First-principles data

Crystal	Symmetry	System	Functional	Remark	Result
HfZr3O8	P1	Cl on O's site, site 1a at 0.34 0.36 0.4	r2SCAN with HSE06 band edges	-	number of unpaired electrons (q = +1) 0.00; number of unpaired electrons (q = 0) 1; number of unpaired electrons (q = -1) 0.00
Zn₄SeS₃	R3m, #160	S interstitial	r2SCAN with HSE06 band edges	-	number of unpaired electrons (q = +1) 1; number of unpaired electrons (q = 0) 0.00; number of unpaired electrons (q = -2) 0.00
PX-phase TiPbO₃	-	substitutional Nb on the Ti site	r2SCAN with HSE06 band edges	-	number of unpaired electrons (q = +1) 0.00; number of unpaired electrons (q = 0) 1
HfSe₃	P2₁/m, #11	substitutional N on the Se site, on the 2e position, fractional coordinates 0.61, 0.25, 0.83	r2SCAN+rVV10 with HSE06 band edges	-	number of unpaired electrons (q = 0) 1; number of unpaired electrons (q = -1) 0.00
Al₅As₃S₃	Pmm2, #25	As on the Al site, position 1a, x/a = 0, y/b = 0, z/c = 0	r2SCAN with HSE06 band edges	further charges may be stable	number of unpaired electrons (q = +2) 0.00; number of unpaired electrons (q = +1) 1; number of unpaired electrons (q = 0) 0.00
GaYBa₂Te₅	Cmc2₁, #36	substitutional K on the Ba site, position 4a, x/a = 0, y/b = 0.13, z/c = 0.36	r2SCAN+rVV10 with HSE06 band edges	further charges may be stable	number of unpaired electrons (q = 0) 1; number of unpaired electrons (q = -1) 0.00
orthorhombic AgCsCl₂	-	Cs on the Ag site	r2SCAN+rVV10 with HSE06 band edges	-	number of unpaired electrons (q = +1) 1; number of unpaired electrons (q = 0) 0.00
La4Si2O7Se3	I41/amd	Mg on La's site, site 16h at 0 0.01 0.33	r2SCAN with HSE06 band edges	-	number of unpaired electrons (q = +1) 0.00; number of unpaired electrons (q = 0) 1; number of unpaired electrons (q = -1) 0.00
Si₂Se₃S	Cm, #8	Se vacancy defect, position 2a, x/a = 0.12, y/b = 0, z/c = 0.35	r2SCAN+rVV10 with HSE06 band edges	-	number of unpaired electrons (q = 0) 0.00; number of unpaired electrons (q = -1) 1
C4H8Li2O8	P-1	O vacancy, site 2i at 0.47 0.02 0.72	r2SCAN+rVV10 with HSE06 band edges	further charges may be stable	number of unpaired electrons (q = +2) 0.00; number of unpaired electrons (q = +1) 1; number of unpaired electrons (q = 0) 0.00
AlGaAg₂Te₄	I4̄, #82	Ga vacancy defect	r2SCAN+rVV10 with HSE06 band edges	further charges may be stable	number of unpaired electrons (q = 0) 1; number of unpaired electrons (q = -1) 0.00; number of unpaired electrons (q = -2) 1; number of unpaired electrons (q = -3) 0.00
La3BeAlS7	P63	Mg on La's site	r2SCAN with HSE06 band edges	-	number of unpaired electrons (q = +1) 0.00; number of unpaired electrons (q = 0) 1; number of unpaired electrons (q = -1) 0.00